Simulation summary

r2SCAN run on molybdenum at a coherent Σ3 (111)[1-10] twin boundary in face-centered cubic rhodium, substitutional at Rh site, 5.33 solute atoms/nm² finished: shortest Mo-Rh distance = 2.67 Å, Bader charge of the Mo solute = 1.06 e, expansion normal to the boundary, relative to the clean one = 0.03 Å